When GaAlO3 [R3m] is calculated with PBEsol, the harmonic average of the effective mass of holes over crystal directions is 0.800 m₀.

When KBiO2 [R-3m, no. 166] is calculated with PBEsol, the harmonic average of the effective mass of holes over crystal directions is 2.067 m₀.

We ran r2SCAN on Sr2HfSnO6 [Fm-3m, no. 225] (on the lattice of Sr2HfGeO6) (remark: doubtful) and found that its harmonic average of the effective mass of holes over crystal directions is 1.138 m₀.

We ran r2SCAN on GaAlAsP [Cm] (+3% uniaxial strain along [100]) and found that its harmonic average of the effective mass of holes over crystal directions is 0.255 m₀, its elastic strain energy is 7.755 meV atom⁻¹ and its stress along the uniaxial loading direction (positive for tension) is 3.846 GPa.

We ran PBE+D3(BJ) on W3MoS8 [Imm2] (+2.25% shear strain between [100] and [010]) and found that its harmonic average of the effective mass of holes over crystal directions is 0.656 m₀, its elastic strain energy is 0.588 meV atom⁻¹ and its τ is 0.471 GPa.

We ran rev-vdW-DF2 on Sn2BiTaO6 [Pmm2, no. 25] (remark: doubtful) and found that its harmonic average of the effective mass of holes over crystal directions is 2.098 m₀.

When K2MgPbO4 [F-43m, no. 216] is calculated with PBE (remark: doubtful), the harmonic average of the effective mass of holes over crystal directions is 3.810 m₀.

We ran PBEsol on LaY3O6 [R3, no. 146] (+1.2% biaxial strain in the (0001) plane) (remark: doubtful) and found that its harmonic average of the effective mass of holes over crystal directions is 1.944 m₀.

We ran PBE on Pb2TiSnO6 [Amm2] (+2.25% shear strain between [001] and [010]) (remark: doubtful) and found that its harmonic average of the effective mass of holes over crystal directions is 0.725 m₀.

We ran PBE on PX-phase lead titanate and found that its harmonic average of the effective mass of holes over crystal directions is 1.220 m₀.

We ran PBEsol on an isolated sheet of PbBrI and found that its harmonic average of the effective mass of holes over crystal directions is 1.396 m₀ and its mean in-plane stiffness (2D Young's modulus) is 14.12 N/m.

When ordered Ga0.5Al0.5N [P3m1, no. 156] (-3% biaxial strain in the (0001) plane) is calculated with r2SCAN, the harmonic average of the effective mass of holes over crystal directions is 0.684 m₀.